Computed values

TiWSi4 [Amm2], (010) surface, 5.0 Å film
functional: PET-OMAD-S (machine-learned potential)
surface energy: 2.15 J/m^2

Pd-Pt-Ni compound PdPt2Ni [Pmmm], (110) surface, t_film = 4.5 Å
functional: MACE-MPA-0 (machine-learned potential)
surface energy: 1.52 J/m^2